Simulation summary

DFT-LDA predicts that wurtzite-structure AlN with 8.33% of its cation sites occupied by B ((0001) film at -2% biaxial strain, one quasi-random Al44B4N48 cell, single domain) (remark: not checked against measurements) has an elastic constant C11 of 455 GPa, an elastic constant C12 of 180 GPa, an elastic constant C13 of 121 GPa, an elastic constant C33 of 443 GPa and an elastic constant C44 of 113 GPa.
r2SCAN+rVV10 gives vacancy-compensated La-doped Pca2₁ Hf₀.₅Zr₀.₅O₂, La on 12.5% of cation sites and vacancies on 3.12% of O sites ((001) film at +2% biaxial strain, one quasi-random Hf14Zr14La4O62 cell, single domain, axis 1 the long one and 3 along the polarization as counted from fluorite) (remark: not checked against measurements; the polar phase is strongly distorted) an elastic constant C11 of 234 GPa, an elastic constant C22 of 328 GPa, an elastic constant C33 of 338 GPa, an elastic constant C23 of 116 GPa, an elastic constant C13 of 88 GPa and an elastic constant C12 of 79 GPa.
DFT (PBEsol) gives wurtzite GaN with Sr on 12.5% of the cation sites and Ti on 12.5% of the cation sites (stress-free, one quasi-random Ga36Sr6Ti6N48 cell, single domain) (remark: not checked against measurements) an elastic constant C11 of 247 GPa, an elastic constant C12 of 121 GPa, an elastic constant C13 of 98 GPa, an elastic constant C33 of 261 GPa and an elastic constant C44 of 65 GPa.
DFT (PBEsol) predicts that wurtzite GaN with Sc on 50% of the cation sites (stress-free, one quasi-random Ga24Sc24N48 cell, single domain) (remark: not checked against measurements) has an elastic constant C11 of 255 GPa, an elastic constant C12 of 146 GPa, an elastic constant C13 of 126 GPa, an elastic constant C33 of 140 GPa and an elastic constant C44 of 78 GPa.
HSE06 hybrid DFT gives wurtzite-structure AlN with 4.17% of its cation sites occupied by Gd (stress-free, one quasi-random Al46Gd2N48 cell, single domain) (remark: not checked against measurements) an elastic constant C11 of 379 GPa, an elastic constant C12 of 139 GPa, an elastic constant C13 of 113 GPa, an elastic constant C33 of 355 GPa and an elastic constant C44 of 113 GPa.
DFT (PBEsol) gives polar orthorhombic (Pca21) Hf0.5Zr0.5O2 with Gd on 12.5% of the cation sites and compensating vacancies on 3.12% of the O sites ((111) film at -2% biaxial strain, one quasi-random Hf14Zr14Gd4O62 cell, single domain, axis 1 the long one and 3 along the polarization as counted from fluorite) (remark: not checked against measurements) an elastic constant C11 of 361 GPa, an elastic constant C22 of 378 GPa, an elastic constant C33 of 379 GPa, an elastic constant C23 of 141 GPa, an elastic constant C13 of 136 GPa and an elastic constant C12 of 158 GPa.
r2SCAN meta-GGA gives wurtzite GaN with In on 50% of the cation sites (stress-free, one quasi-random Ga24In24N48 cell, single domain) (remark: not checked against measurements) an elastic constant C11 of 276 GPa, an elastic constant C12 of 120 GPa, an elastic constant C13 of 96 GPa, an elastic constant C33 of 293 GPa and an elastic constant C44 of 69 GPa.
HSE06 hybrid DFT predicts that HfO₂:(Lu,Ta) in the polar Pca2₁ phase, on 12.5% and 12.5% of cation sites respectively (stress-free, one quasi-random Hf24Lu4Ta4O64 cell, single domain, axis 1 the long one and 3 along the polarization as counted from fluorite) (remark: not checked against measurements) has an elastic constant C11 of 342 GPa, an elastic constant C22 of 404 GPa, an elastic constant C33 of 395 GPa, an elastic constant C23 of 128 GPa, an elastic constant C13 of 96 GPa and an elastic constant C12 of 130 GPa.
DFT-LDA predicts that vacancy-compensated Lu-doped Pca2₁ HfO₂, Lu on 12.5% of cation sites and vacancies on 3.12% of O sites (stress-free, one quasi-random Hf28Lu4O62 cell, single domain, axis 1 the long one and 3 along the polarization as counted from fluorite) (remark: not checked against measurements) has an elastic constant C11 of 368 GPa, an elastic constant C22 of 400 GPa, an elastic constant C33 of 404 GPa, an elastic constant C23 of 142 GPa, an elastic constant C13 of 132 GPa and an elastic constant C12 of 161 GPa.
r2SCAN+rVV10 predicts that ZrO₂:(Ga,Ta) in the polar Pca2₁ phase, on 12.5% and 12.5% of cation sites respectively (stress-free, one quasi-random Zr24Ga4Ta4O64 cell, single domain, axis 1 the long one and 3 along the polarization as counted from fluorite) (remark: not checked against measurements; linear only in small strains) has an elastic constant C11 of 180 GPa, an elastic constant C22 of 293 GPa, an elastic constant C33 of 344 GPa, an elastic constant C23 of 83 GPa, an elastic constant C13 of 24 GPa and an elastic constant C12 of 26 GPa.
DFT-LDA gives wurtzite AlN co-doped with Zn (16.7% of cation sites) and Zr (16.7% of cation sites) ((0001) film at +3% biaxial strain, one quasi-random Al32Zn8Zr8N48 cell, single domain) (remark: not checked against measurements) an elastic constant C11 of 283 GPa, an elastic constant C12 of 124 GPa, an elastic constant C13 of 123 GPa, an elastic constant C33 of 194 GPa and an elastic constant C44 of 104 GPa.
HSE06 hybrid DFT gives wurtzite AlN co-doped with Be (8.33% of cation sites) and Ti (8.33% of cation sites) (stress-free, one quasi-random Al40Be4Ti4N48 cell, single domain) (remark: not checked against measurements) an elastic constant C11 of 382 GPa, an elastic constant C12 of 142 GPa, an elastic constant C13 of 119 GPa, an elastic constant C33 of 328 GPa and an elastic constant C44 of 116 GPa.
r2SCAN meta-GGA predicts that vacancy-compensated Sc-doped Pca2₁ Hf₀.₅Zr₀.₅O₂, Sc on 12.5% of cation sites and vacancies on 3.12% of O sites ((001) film at 0% biaxial strain, one quasi-random Hf14Zr14Sc4O62 cell, single domain, axis 1 the long one and 3 along the polarization as counted from fluorite) (remark: not checked against measurements) has an elastic constant C11 of 328 GPa, an elastic constant C22 of 390 GPa, an elastic constant C33 of 402 GPa, an elastic constant C23 of 130 GPa, an elastic constant C13 of 102 GPa and an elastic constant C12 of 132 GPa.
HSE06 hybrid DFT gives Pca21-phase ZrO₂ doped with 3.12% La and 3.12% Ga (cation-site basis) and containing 1.56% compensating O vacancies (O-site basis) (stress-free, one quasi-random Zr30LaGaO63 cell, single domain, axis 1 the long one and 3 along the polarization as counted from fluorite) (remark: not checked against measurements) an elastic constant C11 of 333 GPa, an elastic constant C22 of 358 GPa, an elastic constant C33 of 361 GPa, an elastic constant C23 of 115 GPa, an elastic constant C13 of 95 GPa and an elastic constant C12 of 124 GPa.
DFT (PBEsol) gives polar orthorhombic (Pca21) HfO2 with Gd on 12.5% of the cation sites and compensating vacancies on 3.12% of the O sites ((111) film at -2% biaxial strain, one quasi-random Hf28Gd4O62 cell, single domain, axis 1 the long one and 3 along the polarization as counted from fluorite) (remark: not checked against measurements) an elastic constant C11 of 373 GPa, an elastic constant C22 of 384 GPa, an elastic constant C33 of 384 GPa, an elastic constant C23 of 142 GPa, an elastic constant C13 of 138 GPa and an elastic constant C12 of 161 GPa.
HSE06 hybrid DFT predicts that wurtzite-structure GaN with 41.7% of its cation sites occupied by Gd (stress-free, one quasi-random Ga28Gd20N48 cell, single domain) (remark: not checked against measurements) has an elastic constant C11 of 204 GPa, an elastic constant C12 of 109 GPa, an elastic constant C13 of 111 GPa, an elastic constant C33 of 196 GPa and an elastic constant C44 of 54 GPa.
r2SCAN meta-GGA gives polar o-phase HfO₂ with Ce replacing 12.5% of the cations plane by plane, in adjacent cation planes normal to its a axis (stress-free, Hf28Ce4O64 cell, single domain, axis 1 the long one and 3 along the polarization as counted from fluorite) (remark: not checked against measurements) an elastic constant C11 of 354 GPa, an elastic constant C22 of 389 GPa, an elastic constant C33 of 375 GPa, an elastic constant C23 of 129 GPa, an elastic constant C13 of 108 GPa and an elastic constant C12 of 145 GPa.
r2SCAN meta-GGA predicts that polar orthorhombic (Pca21) HfO2 ((101) film at +1% biaxial strain, single domain, axis 1 the long one and 3 along the polarization as counted from fluorite) (remark: not checked against measurements) has an elastic constant C11 of 359 GPa, an elastic constant C22 of 416 GPa, an elastic constant C33 of 405 GPa, an elastic constant C23 of 127 GPa, an elastic constant C13 of 100 GPa and an elastic constant C12 of 129 GPa.
HSE06 hybrid DFT predicts that HfO₂:(In,Nb) in the polar Pca2₁ phase, on 3.12% and 3.12% of cation sites respectively (stress-free, one quasi-random Hf30InNbO64 cell, single domain, axis 1 the long one and 3 along the polarization as counted from fluorite) (remark: not checked against measurements) has an elastic constant C11 of 360 GPa, an elastic constant C22 of 417 GPa, an elastic constant C33 of 409 GPa, an elastic constant C23 of 132 GPa, an elastic constant C13 of 100 GPa and an elastic constant C12 of 137 GPa.
HSE06 hybrid DFT predicts that Pca21-phase HfO₂ doped with 12.5% Al and 6.25% Ti (cation-site basis) and containing 3.12% compensating O vacancies (O-site basis) (stress-free, one quasi-random Hf26Al4Ti2O62 cell, single domain, axis 1 the long one and 3 along the polarization as counted from fluorite) (remark: not checked against measurements; the polar phase is strongly distorted) has an elastic constant C11 of 206 GPa, an elastic constant C22 of 368 GPa, an elastic constant C33 of 338 GPa, an elastic constant C23 of 120 GPa, an elastic constant C13 of 35 GPa and an elastic constant C12 of 101 GPa.
r2SCAN+rVV10 gives polar orthorhombic (Pca21) HfO2 with Ca on 6.25% of the cation sites and compensating vacancies on 3.12% of the O sites ((001) film at -2% biaxial strain, one quasi-random Hf30Ca2O62 cell, single domain, axis 1 the long one and 3 along the polarization as counted from fluorite) (remark: not checked against measurements) an elastic constant C11 of 426 GPa, an elastic constant C22 of 383 GPa, an elastic constant C33 of 415 GPa, an elastic constant C23 of 148 GPa, an elastic constant C13 of 144 GPa and an elastic constant C12 of 194 GPa.
DFT (PBEsol) gives wurtzite-structure AlN with 33.3% of its cation sites occupied by Gd ((0001) film at 0% biaxial strain, one quasi-random Al32Gd16N48 cell, single domain) (remark: not checked against measurements) an elastic constant C11 of 234 GPa, an elastic constant C12 of 124 GPa, an elastic constant C13 of 117 GPa, an elastic constant C33 of 220 GPa and an elastic constant C44 of 65 GPa.
r2SCAN+rVV10 predicts that vacancy-compensated Sr-doped Pca2₁ Hf₀.₅Zr₀.₅O₂, Sr on 6.25% of cation sites and vacancies on 3.12% of O sites ((111) film at 0% biaxial strain, one quasi-random Hf15Zr15Sr2O62 cell, single domain, axis 1 the long one and 3 along the polarization as counted from fluorite) (remark: not checked against measurements) has an elastic constant C11 of 357 GPa, an elastic constant C22 of 348 GPa, an elastic constant C33 of 353 GPa, an elastic constant C23 of 115 GPa, an elastic constant C13 of 113 GPa and an elastic constant C12 of 139 GPa.
r2SCAN+rVV10 predicts that vacancy-compensated La-doped Pca2₁ HfO₂, La on 6.25% of cation sites and vacancies on 1.56% of O sites ((001) film at +3% biaxial strain, one quasi-random Hf30La2O63 cell, single domain, axis 1 the long one and 3 along the polarization as counted from fluorite) (remark: not checked against measurements) has an elastic constant C11 of 34 GPa, an elastic constant C22 of 306 GPa, an elastic constant C33 of 305 GPa, an elastic constant C23 of 79 GPa, an elastic constant C13 of -3 GPa and an elastic constant C12 of -18 GPa.
DFT-LDA gives wurtzite-structure GaN with 33.3% of its cation sites occupied by Gd ((0001) film at 0% biaxial strain, one quasi-random Ga32Gd16N48 cell, single domain) (remark: not checked against measurements) an elastic constant C11 of 229 GPa, an elastic constant C12 of 126 GPa, an elastic constant C13 of 121 GPa, an elastic constant C33 of 224 GPa and an elastic constant C44 of 57 GPa.
DFT-LDA gives wurtzite AlN doped with Hf (12.5% of cation sites), charge-compensated by cation vacancies (4.17% of cation sites) (stress-free, one quasi-random Al40Hf6N48 cell, single domain) (remark: not checked against measurements) an elastic constant C11 of 331 GPa, an elastic constant C12 of 145 GPa, an elastic constant C13 of 119 GPa, an elastic constant C33 of 246 GPa and an elastic constant C44 of 103 GPa.
r2SCAN meta-GGA predicts that polar orthorhombic (Pca21) Hf0.5Zr0.5O2 with Ga on 18.8% of the cation sites and compensating vacancies on 4.69% of the O sites (stress-free, one quasi-random Hf13Zr13Ga6O61 cell, single domain, axis 1 the long one and 3 along the polarization as counted from fluorite) (remark: not checked against measurements) has an elastic constant C11 of 270 GPa, an elastic constant C22 of 336 GPa, an elastic constant C33 of 322 GPa, an elastic constant C23 of 111 GPa, an elastic constant C13 of 78 GPa and an elastic constant C12 of 114 GPa.
r2SCAN+rVV10 gives polar o-phase (Pca21) ZrO₂ containing uncompensated O vacancies at a site concentration of 1.56% ((111) film at 0% biaxial strain, Zr32O63 cell, single domain, axis 1 the long one and 3 along the polarization as counted from fluorite) (remark: not checked against measurements) an elastic constant C11 of 376 GPa, an elastic constant C22 of 380 GPa, an elastic constant C33 of 356 GPa, an elastic constant C23 of 122 GPa, an elastic constant C13 of 110 GPa and an elastic constant C12 of 149 GPa.
r2SCAN meta-GGA gives wurtzite GaN co-doped with Li (12.5% of cation sites) and P (12.5% of cation sites) (stress-free, one quasi-random Ga36Li6P6N48 cell, single domain) (remark: not checked against measurements) an elastic constant C11 of 285 GPa, an elastic constant C12 of 102 GPa, an elastic constant C13 of 78 GPa, an elastic constant C33 of 299 GPa and an elastic constant C44 of 82 GPa.
DFT-LDA gives vacancy-compensated Ba-doped Pca2₁ Hf₀.₅Zr₀.₅O₂, Ba on 3.12% of cation sites and vacancies on 1.56% of O sites ((111) film at +1% biaxial strain, one quasi-random Zr16Hf15BaO63 cell, single domain, axis 1 the long one and 3 along the polarization as counted from fluorite) (remark: not checked against measurements) an elastic constant C11 of 370 GPa, an elastic constant C22 of 363 GPa, an elastic constant C33 of 362 GPa, an elastic constant C23 of 120 GPa, an elastic constant C13 of 115 GPa and an elastic constant C12 of 142 GPa.
r2SCAN+rVV10 predicts that wurtzite-structure ZnO with 25% of its cation sites occupied by Ca ((0001) film at -1% biaxial strain, one quasi-random Zn36Ca12O48 cell, single domain) (remark: not checked against measurements) has an elastic constant C11 of 170 GPa, an elastic constant C12 of 116 GPa, an elastic constant C13 of 104 GPa, an elastic constant C33 of 146 GPa and an elastic constant C44 of 30 GPa.
DFT (PBEsol) gives polar orthorhombic (Pca21) HfO2 with Sr on 3.12% of the cation sites and compensating vacancies on 1.56% of the O sites ((001) film at -1% biaxial strain, one quasi-random Hf31SrO63 cell, single domain, axis 1 the long one and 3 along the polarization as counted from fluorite) (remark: not checked against measurements) an elastic constant C11 of 406 GPa, an elastic constant C22 of 377 GPa, an elastic constant C33 of 386 GPa, an elastic constant C23 of 132 GPa, an elastic constant C13 of 129 GPa and an elastic constant C12 of 168 GPa.